DFT results

compound  symmetry  system  method  result
monoclinic In5GaSb6  P2, no. 3  neutral missing In atom (site 1 of 3), relative to the pure elements, supercell of 24 atoms  optPBE-vdW  ΔEf 2.1 eV
hexagonal Zr3Rh2AuAl3  P-62m, no. 189  (10-10) surface plane, 6.3 Å thick film  MS-B86bl  WF 3.8 eV